Relaxed structures from a DFT study of the reaction Cu(acac)2 → Cu(acac)* + acac* (dissociative adsorption) on bare W(110)

They can include metastable forms and reference structures, such as a clean host or a free molecule. Learned potentials proposed many of the starting structures, and made any amorphous part.

A slab (C10CuH14O4W64), relaxed in r2SCAN+rVV10 with the first 32 atoms held:
93
Lattice="10.9511 0 0 -3.6504 10.3248 0 0 0 25" pbc="T T F"
W 0.913 1.291 6
W 3.65 1.291 6
W 6.388 1.291 6
W 9.126 1.291 6
W 0 3.872 6
W 2.738 3.872 6
W 5.475 3.872 6
W 8.213 3.872 6
W -0.913 6.453 6
W 1.825 6.453 6
W 4.563 6.453 6
W 7.301 6.453 6
W -1.825 9.034 6
W 0.913 9.034 6
W 3.65 9.034 6
W 6.388 9.034 6
W 0 0 8.235
W 2.738 0 8.235
W 5.476 0 8.235
W 8.213 0 8.235
W -0.913 2.581 8.235
W 1.825 2.581 8.235
W 4.563 2.581 8.235
W 7.301 2.581 8.235
W -1.825 5.162 8.235
W 0.913 5.162 8.235
W 3.65 5.162 8.235
W 6.388 5.162 8.235
W -2.738 7.744 8.235
W 0 7.744 8.235
W 2.738 7.744 8.235
W 5.475 7.744 8.235
W 0.912 1.291 10.464
W 3.652 1.272 10.474
W 6.382 1.305 10.474
W 9.11 1.3 10.479
W 0.009 3.874 10.465
W 2.766 3.856 10.476
W 5.492 3.864 10.498
W 8.209 3.891 10.476
W -0.921 6.439 10.455
W 1.824 6.447 10.483
W 4.559 6.451 10.494
W 7.306 6.466 10.463
W -1.817 9.028 10.49
W 0.915 9.012 10.464
W 3.646 9.035 10.479
W 6.383 9.038 10.465
W -0.868 2.581 12.615
W 1.839 2.556 12.613
W 0.949 5.139 12.599
W -1.798 5.194 12.626
W 5.463 7.778 12.631
W 8.203 7.759 12.618
W 1.817 10.262 12.624
W 4.541 10.324 12.64
W 7.295 10.324 12.637
W 2.673 0.012 12.65
W 7.403 2.611 12.739
W 3.66 5.144 12.683
W 6.421 5.205 12.734
W -0.009 7.711 12.729
W 4.56 2.573 12.778
W 2.804 7.696 12.761
O 0.415 9.524 14.026
Cu 6.457 1.132 14.586
C 4.795 4.129 14.718
O 4.758 2.735 14.756
O 7.558 2.901 14.77
H -1.474 4.898 14.825
C 0.558 8.249 14.761
C 7.369 4.244 14.864
C 6.079 4.811 14.965
C 2.013 7.995 14.995
H 2.705 4.305 15.317
H 2.191 6.962 15.292
C 8.546 4.969 15.444
H 6.012 5.765 15.475
C 3.689 4.671 15.615
H 3.684 5.758 15.647
H 8.332 6.017 15.637
H -1.378 8.496 15.675
C 2.821 8.933 15.721
H 4.526 7.594 15.797
O 2.475 10.131 15.94
C -0.355 8.23 15.955
H 4.879 9.299 16.151
C 4.15 8.498 16.275
H 8.842 4.464 16.371
H -0.366 7.222 16.373
H 3.902 4.299 16.625
H 0.002 8.925 16.725
H 4.029 8.316 17.348

A slab (C10CuH14O4W64), relaxed in r2SCAN+rVV10 with the first 32 atoms held:
93
Lattice="10.9511 0 0 -3.6504 10.3248 0 0 0 25" pbc="T T F"
W 0.913 1.291 6
W 3.65 1.291 6
W 6.388 1.291 6
W 9.126 1.291 6
W 0 3.872 6
W 2.738 3.872 6
W 5.475 3.872 6
W 8.213 3.872 6
W -0.913 6.453 6
W 1.825 6.453 6
W 4.563 6.453 6
W 7.301 6.453 6
W -1.825 9.034 6
W 0.913 9.034 6
W 3.65 9.034 6
W 6.388 9.034 6
W 0 0 8.235
W 2.738 0 8.235
W 5.476 0 8.235
W 8.213 0 8.235
W -0.913 2.581 8.235
W 1.825 2.581 8.235
W 4.563 2.581 8.235
W 7.301 2.581 8.235
W -1.825 5.162 8.235
W 0.913 5.162 8.235
W 3.65 5.162 8.235
W 6.388 5.162 8.235
W -2.738 7.744 8.235
W 0 7.744 8.235
W 2.738 7.744 8.235
W 5.475 7.744 8.235
W 0.915 1.255 10.474
W 3.639 1.287 10.496
W 6.373 1.299 10.495
W 9.117 1.301 10.48
W 0.021 3.839 10.482
W 2.71 3.874 10.471
W 5.476 3.892 10.461
W 8.223 3.863 10.477
W -0.88 6.417 10.486
W 1.831 6.448 10.49
W 4.559 6.494 10.454
W 7.307 6.454 10.468
W -1.817 8.998 10.451
W 0.911 9.009 10.481
W 6.389 9.04 10.47
W 3.645 9.064 10.472
W 8.216 0.021 12.626
W 10.032 2.548 12.624
W 4.562 2.703 12.575
W 9.129 5.126 12.617
W 3.767 5.222 12.63
W 6.464 5.209 12.588
W -2.714 7.74 12.588
W 7.278 10.302 12.616
W 7.294 2.57 12.707
W -0.001 7.69 12.685
W 5.487 7.787 12.652
W -0.9 10.307 12.704
W 1.805 2.496 12.777
W 0.936 5.109 12.772
W 2.751 7.814 12.75
W 1.822 10.298 12.755
O 5.641 2.292 14.272
H -0.645 8.028 14.596
C 2.634 0.872 14.741
Cu 2.909 3.965 14.683
O 4.05 5.501 14.705
C 1.221 6.705 14.658
C 3.802 6.862 14.723
H 5.913 7.59 14.747
C 4.069 0.428 14.757
C 5.437 0.975 14.752
O 2.227 2.23 14.797
O 1.143 5.324 14.774
C 2.488 7.4 14.933
C 0.006 7.361 15.263
C 4.956 7.595 15.347
H 0.468 9.837 15.339
H 0.711 0.36 15.539
H -0.674 6.593 15.622
H 2.419 8.273 15.568
H 4.713 8.627 15.589
H 7.365 0.897 15.687
C 1.764 0.157 15.761
H -1.741 9.402 15.756
C 6.317 0.72 15.946
H 0.286 8.036 16.077
H 5.27 7.052 16.246
H 2.564 10.028 16.323
H 1.979 0.543 16.766
H 6.044 1.405 16.759

A slab (C10CuH14O4W64), relaxed in r2SCAN+rVV10 with the first 32 atoms held:
93
Lattice="10.9511 0 0 -3.6504 10.3248 0 0 0 25" pbc="T T F"
W 0.913 1.291 6
W 3.65 1.291 6
W 6.388 1.291 6
W 9.126 1.291 6
W 0 3.872 6
W 2.738 3.872 6
W 5.475 3.872 6
W 8.213 3.872 6
W -0.913 6.453 6
W 1.825 6.453 6
W 4.563 6.453 6
W 7.301 6.453 6
W -1.825 9.034 6
W 0.913 9.034 6
W 3.65 9.034 6
W 6.388 9.034 6
W 0 0 8.235
W 2.738 0 8.235
W 5.476 0 8.235
W 8.213 0 8.235
W -0.913 2.581 8.235
W 1.825 2.581 8.235
W 4.563 2.581 8.235
W 7.301 2.581 8.235
W -1.825 5.162 8.235
W 0.913 5.162 8.235
W 3.65 5.162 8.235
W 6.388 5.162 8.235
W -2.738 7.744 8.235
W 0 7.744 8.235
W 2.738 7.744 8.235
W 5.475 7.744 8.235
W 0.923 1.271 10.463
W 3.65 1.291 10.496
W 6.378 1.31 10.463
W 9.126 1.291 10.462
W 0.032 3.855 10.478
W 2.746 3.87 10.496
W 5.476 3.91 10.46
W 8.221 3.876 10.466
W -0.904 6.433 10.469
W 1.825 6.453 10.511
W 4.555 6.474 10.469
W 7.301 6.453 10.47
W -1.826 8.996 10.459
W 0.904 9.036 10.496
W 6.381 9.03 10.466
W 3.619 9.051 10.479
W 8.215 0.018 12.617
W 7.349 2.587 12.599
W 10.037 2.563 12.616
W -1.802 5.126 12.59
W 6.407 5.195 12.642
W 8.196 7.711 12.643
W 5.453 7.78 12.59
W 7.253 10.319 12.599
W 4.683 2.644 12.665
W 0.918 5.125 12.715
W 3.672 5.199 12.735
W -0.021 7.707 12.736
W 2.732 7.781 12.716
W -1.032 10.262 12.664
W 5.476 0.023 12.757
W 1.825 2.558 12.757
Cu 3.651 1.29 14.544
H 0.233 5.442 14.603
H 3.423 7.475 14.601
O 4.899 2.844 14.739
C 2.109 4.123 14.656
H 6.811 4.922 14.724
H 7.788 7.98 14.719
C 1.539 8.784 14.656
O -1.251 10.063 14.737
O 1.981 2.747 14.771
C 4.694 4.194 14.759
C -1.046 8.712 14.756
O 1.669 10.159 14.771
C 3.401 4.778 14.928
C 0.247 8.128 14.927
C 0.921 4.82 15.275
C 5.867 4.929 15.349
C -2.22 7.978 15.344
C 2.725 8.085 15.276
H 3.36 5.643 15.576
H 5.63 5.96 15.605
H -1.982 6.949 15.606
H 0.288 7.264 15.578
H 0.26 4.068 15.701
H 3.382 8.835 15.712
H 1.237 5.532 16.04
H 2.408 7.363 16.031
H 6.208 4.384 16.236
H -2.564 8.526 16.228

A slab (C10CuH14O4W64), relaxed in r2SCAN+rVV10 with the first 32 atoms held:
93
Lattice="10.9511 0 0 -3.6504 10.3248 0 0 0 25" pbc="T T F"
W 0.913 1.291 6
W 3.65 1.291 6
W 6.388 1.291 6
W 9.126 1.291 6
W 0 3.872 6
W 2.738 3.872 6
W 5.476 3.872 6
W 8.213 3.872 6
W -0.913 6.453 6
W 1.825 6.453 6
W 4.563 6.453 6
W 7.301 6.453 6
W -1.825 9.034 6
W 0.913 9.034 6
W 3.65 9.034 6
W 6.388 9.034 6
W 0 0 8.235
W 2.738 0 8.235
W 5.476 0 8.235
W 8.213 0 8.235
W -0.913 2.581 8.235
W 1.825 2.581 8.235
W 4.563 2.581 8.235
W 7.301 2.581 8.235
W -1.825 5.162 8.235
W 0.913 5.162 8.235
W 3.65 5.162 8.235
W 6.388 5.162 8.235
W -2.738 7.744 8.235
W 0 7.744 8.235
W 2.738 7.744 8.235
W 5.476 7.744 8.235
W 0.912 1.291 10.511
W 3.655 1.283 10.496
W 6.388 1.291 10.495
W 9.121 1.298 10.496
W 2.764 3.847 10.478
W 0.022 3.871 10.469
W 5.497 3.869 10.462
W 8.249 3.884 10.46
W 1.824 6.445 10.465
W -0.913 6.453 10.469
W 4.563 6.453 10.462
W 7.302 6.461 10.465
W -1.847 9.035 10.469
W 0.877 9.022 10.46
W 3.629 9.037 10.462
W 6.362 9.058 10.478
W -1.8 5.19 12.643
W 0.955 5.153 12.59
W 3.667 5.17 12.616
W 6.377 5.21 12.598
W -0.025 7.715 12.642
W 2.748 7.697 12.599
W 5.459 7.737 12.616
W 8.171 7.753 12.59
W -0.885 2.614 12.738
W 1.862 2.587 12.714
W 7.317 2.713 12.664
W 1.808 10.193 12.664
W -0.94 10.292 12.737
W 7.264 10.318 12.714
W 4.585 2.59 12.758
W 4.541 10.317 12.757
Cu 6.391 1.29 14.553
H 1.335 3.124 14.604
H -3.163 9.78 14.603
C 9.572 0.786 14.655
C 3.206 1.799 14.656
O 7.434 2.989 14.734
H 8.759 5.487 14.717
H 0.368 7.423 14.721
O 1.692 9.92 14.735
O 8.318 0.204 14.771
O 4.459 2.38 14.771
C 8.776 3.247 14.75
C 0.349 9.662 14.752
C 3.017 0.362 14.926
C 9.759 2.223 14.927
C 2.151 2.684 15.275
C 9.076 4.598 15.341
C 0.048 8.312 15.344
C 6.976 10.226 15.276
H 2.192 0.113 15.58
H -0.368 2.472 15.583
H -0.825 4.716 15.601
H -1.002 8.193 15.601
H 2.638 3.558 15.703
H 6.488 9.354 15.708
H 0.244 0.44 16.036
H 1.586 2.146 16.039
H 8.446 4.737 16.226
H 0.676 8.174 16.231

A slab (C10CuH14O4W64), relaxed in r2SCAN+rVV10 with the first 32 atoms held:
93
Lattice="10.9511 0 0 -3.6504 10.3248 0 0 0 25" pbc="T T F"
W 0.913 1.291 6
W 3.65 1.291 6
W 6.388 1.291 6
W 9.126 1.291 6
W 0 3.872 6
W 2.738 3.872 6
W 5.475 3.872 6
W 8.213 3.872 6
W -0.913 6.453 6
W 1.825 6.453 6
W 4.563 6.453 6
W 7.301 6.453 6
W -1.825 9.034 6
W 0.913 9.034 6
W 3.65 9.034 6
W 6.388 9.034 6
W 0 0 8.235
W 2.738 0 8.235
W 5.476 0 8.235
W 8.213 0 8.235
W -0.913 2.581 8.235
W 1.825 2.581 8.235
W 4.563 2.581 8.235
W 7.301 2.581 8.235
W -1.825 5.162 8.235
W 0.913 5.162 8.235
W 3.65 5.162 8.235
W 6.388 5.162 8.235
W -2.738 7.744 8.235
W 0 7.744 8.235
W 2.738 7.744 8.235
W 5.475 7.744 8.235
W 3.661 9.063 10.448
W 0.928 1.26 10.471
W 3.667 1.289 10.507
W 6.385 1.307 10.503
W 9.128 1.3 10.478
W 0 3.851 10.454
W 2.733 3.859 10.497
W 5.473 3.89 10.473
W 8.22 3.873 10.464
W -0.899 6.443 10.478
W 1.84 6.434 10.506
W 4.552 6.464 10.469
W 7.304 6.456 10.462
W -1.82 9.017 10.46
W 0.913 9.018 10.483
W 6.39 9.037 10.47
W 1.756 2.551 12.647
W 10.037 2.565 12.624
W 9.11 5.134 12.617
W 6.408 5.222 12.594
W -2.709 7.742 12.624
W -0.046 7.711 12.642
W 5.498 7.776 12.609
W -3.64 10.317 12.63
W 4.605 10.317 12.643
W 7.294 2.591 12.69
W 4.578 2.679 12.727
W 0.852 5.127 12.689
W 2.791 7.783 12.732
W 1.928 10.216 12.694
W 3.738 5.178 12.777
W -0.89 10.28 12.787
O 3.159 1.859 14.107
O 5.893 2.256 14.322
C 1.022 6.548 14.548
Cu 2.213 4.052 14.629
H 0.461 7.535 14.635
O 3.343 5.703 14.675
C 3.287 0.585 14.793
C 5.917 0.931 14.775
C 2.527 6.888 14.768
C 4.703 0.211 14.911
H 8.006 1.041 15.283
H 1.176 9.61 15.459
C 0.381 5.691 15.574
H -1.462 6.818 15.602
C 7.066 0.672 15.708
H 1.395 0.789 15.776
H 3.524 9.938 15.92
C 2.426 0.526 16.021
O 0.942 4.656 16.008
C 2.828 7.462 16.135
C -0.899 6.12 16.223
H 3.871 7.779 16.189
H 2.19 8.309 16.386
H -1.222 9.834 16.417
H -1.511 5.252 16.463
H 6.894 1.209 16.649
H 2.798 1.204 16.8
H 2.673 6.688 16.897
H -0.638 6.618 17.165

A slab (C10CuH14O4W64), relaxed in r2SCAN+rVV10 with the first 32 atoms held:
93
Lattice="10.9511 0 0 -3.6504 10.3248 0 0 0 25" pbc="T T F"
W 0.913 1.291 6
W 3.65 1.291 6
W 6.388 1.291 6
W 9.126 1.291 6
W 0 3.872 6
W 2.738 3.872 6
W 5.475 3.872 6
W 8.213 3.872 6
W -0.913 6.453 6
W 1.825 6.453 6
W 4.563 6.453 6
W 7.301 6.453 6
W -1.825 9.034 6
W 0.913 9.034 6
W 3.65 9.034 6
W 6.388 9.034 6
W 0 0 8.235
W 2.738 0 8.235
W 5.476 0 8.235
W 8.213 0 8.235
W -0.913 2.581 8.235
W 1.825 2.581 8.235
W 4.563 2.581 8.235
W 7.301 2.581 8.235
W -1.825 5.162 8.235
W 0.913 5.162 8.235
W 3.65 5.162 8.235
W 6.388 5.162 8.235
W -2.738 7.744 8.235
W 0 7.744 8.235
W 2.738 7.744 8.235
W 5.475 7.744 8.235
W -0.923 6.424 10.448
W 0.915 1.273 10.474
W 3.656 1.304 10.498
W 6.389 1.312 10.454
W 9.119 1.29 10.463
W 0.003 3.856 10.504
W 2.721 3.873 10.507
W 5.46 3.903 10.471
W 8.212 3.863 10.478
W 1.825 6.469 10.483
W 4.557 6.471 10.46
W 7.298 6.451 10.469
W -1.814 9.023 10.468
W 3.636 9.045 10.478
W 6.385 9.031 10.462
W 0.897 9.053 10.506
W 8.229 0.028 12.617
W 4.631 2.611 12.648
W 7.302 2.596 12.623
W 6.378 5.17 12.63
W 9.084 5.171 12.643
W 5.445 7.744 12.623
W 8.19 7.712 12.61
W 2.782 7.775 12.643
W 7.28 10.266 12.594
W 5.535 0.035 12.688
W 1.81 2.484 12.728
W -0.906 2.572 12.69
W 0.81 5.272 12.695
W -0.055 7.704 12.73
W 3.629 5.206 12.785
W -1.001 10.309 12.778
O 3.227 3.306 14.107
O 0.493 2.905 14.322
C 1.711 8.942 14.548
Cu 4.182 1.112 14.63
H 2.268 7.951 14.634
O -0.608 9.794 14.68
C 0.468 4.227 14.78
C 3.097 4.581 14.791
C 0.203 8.604 14.764
C 1.68 4.948 14.917
H 9.326 4.126 15.278
H 1.554 5.875 15.465
H 4.201 8.681 15.599
C 2.35 9.789 15.584
C -0.684 4.485 15.709
H 4.991 4.384 15.773
H -0.786 5.543 15.932
O 5.443 0.501 16.018
C 3.959 4.642 16.019
C -0.101 8.024 16.128
H -1.145 7.708 16.178
C 3.619 9.343 16.241
H 3.953 5.659 16.415
H 0.535 7.174 16.375
H 4.216 10.205 16.535
H -0.519 3.938 16.646
H 3.59 3.962 16.797
H 0.053 8.794 16.894
H 3.344 8.796 17.151

A slab (C10CuH14O4W64), relaxed in r2SCAN+rVV10 with the first 32 atoms held:
93
Lattice="10.9511 0 0 -3.6504 10.3248 0 0 0 25" pbc="T T F"
W 0.913 1.291 6
W 3.65 1.291 6
W 6.388 1.291 6
W 9.126 1.291 6
W 0 3.872 6
W 2.738 3.872 6
W 5.475 3.872 6
W 8.213 3.872 6
W -0.913 6.453 6
W 1.825 6.453 6
W 4.563 6.453 6
W 7.301 6.453 6
W -1.825 9.034 6
W 0.913 9.034 6
W 3.65 9.034 6
W 6.388 9.034 6
W 0 0 8.235
W 2.738 0 8.235
W 5.476 0 8.235
W 8.213 0 8.235
W -0.913 2.581 8.235
W 1.825 2.581 8.235
W 4.563 2.581 8.235
W 7.301 2.581 8.235
W -1.825 5.162 8.235
W 0.913 5.162 8.235
W 3.65 5.162 8.235
W 6.388 5.162 8.235
W -2.738 7.744 8.235
W 0 7.744 8.235
W 2.738 7.744 8.235
W 5.475 7.744 8.235
W 3.661 9.063 10.448
W 0.928 1.26 10.471
W 3.668 1.288 10.508
W 6.385 1.307 10.504
W 9.128 1.299 10.478
W -0.001 3.851 10.454
W 2.733 3.859 10.497
W 5.473 3.89 10.474
W 8.22 3.872 10.464
W -0.899 6.442 10.478
W 1.84 6.434 10.506
W 4.552 6.464 10.469
W 7.304 6.456 10.462
W -1.819 9.016 10.461
W 0.914 9.018 10.483
W 6.391 9.036 10.47
W 1.757 2.553 12.646
W 10.037 2.566 12.624
W 9.11 5.135 12.617
W 6.409 5.221 12.594
W -2.709 7.742 12.624
W -0.046 7.712 12.643
W 5.498 7.776 12.61
W -3.639 10.317 12.63
W 4.605 10.316 12.642
W 7.294 2.588 12.69
W 4.577 2.678 12.727
W 0.853 5.127 12.688
W 2.792 7.784 12.732
W 1.925 10.216 12.695
W 3.737 5.179 12.777
W -0.889 10.279 12.785
O 3.157 1.872 14.112
O 5.891 2.254 14.321
C 1.022 6.543 14.549
Cu 2.209 4.051 14.63
H 0.462 7.532 14.635
O 3.342 5.697 14.677
C 3.277 0.592 14.79
C 5.908 0.932 14.78
C 2.528 6.884 14.766
C 4.692 0.216 14.916
H 8 1.032 15.279
H 1.162 9.615 15.465
C 0.384 5.693 15.583
H -1.481 6.778 15.587
C 7.059 0.669 15.709
H 1.384 0.801 15.771
H 3.512 9.935 15.923
C 2.413 0.531 16.016
O 0.942 4.656 16.015
C 2.829 7.461 16.132
C -0.888 6.134 16.239
H 3.872 7.778 16.185
H 2.191 8.309 16.38
H -1.243 9.836 16.405
H 6.895 1.209 16.649
H -1.473 5.27 16.55
H 2.787 1.202 16.801
H 2.674 6.689 16.896
H -0.616 6.703 17.136

A slab (C10CuH14O4W64), relaxed in r2SCAN+rVV10 with the first 32 atoms held:
93
Lattice="10.9511 0 0 -3.6504 10.3248 0 0 0 25" pbc="T T F"
W 0.913 1.291 6
W 3.65 1.291 6
W 6.388 1.291 6
W 9.126 1.291 6
W 0 3.872 6
W 2.738 3.872 6
W 5.476 3.872 6
W 8.213 3.872 6
W -0.913 6.453 6
W 1.825 6.453 6
W 4.563 6.453 6
W 7.301 6.453 6
W -1.825 9.034 6
W 0.913 9.034 6
W 3.65 9.034 6
W 6.388 9.034 6
W 0 0 8.235
W 2.738 0 8.235
W 5.476 0 8.235
W 8.213 0 8.235
W -0.913 2.581 8.235
W 1.825 2.581 8.235
W 4.563 2.581 8.235
W 7.301 2.581 8.235
W -1.825 5.162 8.235
W 0.913 5.162 8.235
W 3.65 5.162 8.235
W 6.388 5.162 8.235
W -2.738 7.744 8.235
W 0 7.744 8.235
W 2.738 7.744 8.235
W 5.476 7.744 8.235
W 0.916 1.276 10.485
W 3.648 1.277 10.492
W 6.377 1.303 10.482
W 9.114 1.303 10.466
W 0.019 3.859 10.483
W 2.75 3.852 10.481
W 5.471 3.887 10.485
W 8.221 3.87 10.468
W -0.906 6.446 10.456
W 1.844 6.441 10.471
W 4.552 6.467 10.487
W 7.298 6.478 10.457
W -1.829 9.018 10.452
W 0.913 9.034 10.482
W 3.646 9.038 10.493
W 6.385 9.048 10.464
W 8.208 0.045 12.61
W 10.027 2.583 12.632
W 0.907 5.147 12.603
W -1.804 5.155 12.626
W 6.464 5.186 12.57
W -2.732 7.74 12.595
W -0.006 7.707 12.592
W 7.261 10.309 12.598
W 5.504 0.008 12.736
W 4.573 2.538 12.705
W 1.852 2.574 12.749
W 7.291 2.604 12.667
W 3.636 5.176 12.742
W 2.743 7.731 12.7
W -0.95 10.269 12.712
W 5.503 7.757 12.762
O 3.236 2.461 14.427
H 1.927 7.854 14.539
C 2.409 1.357 14.642
Cu 5.745 3.935 14.567
C 3.944 6.778 14.639
O 3.754 5.408 14.728
O 5.362 0.139 14.832
C -0.638 10.317 14.925
C 5.285 7.31 14.993
C 2.799 7.56 15.235
H 5.268 8.352 15.308
H 0.846 2.662 15.404
H -1.365 9.762 15.515
C 0.669 10.229 15.503
C 6.342 6.573 15.606
H 8.411 7.067 15.601
H 0.562 0.94 15.688
C 1.33 1.715 15.655
O 6.41 5.318 15.749
H 3.128 8.485 15.699
H 2.272 6.911 15.939
H 7.364 8.434 16.064
C 7.506 7.357 16.151
H 1.788 1.819 16.647
C 0.83 9.786 16.923
H 0.496 8.746 17.017
H 7.664 7.076 17.195
H 1.868 9.856 17.239
H 3.845 0.054 17.585
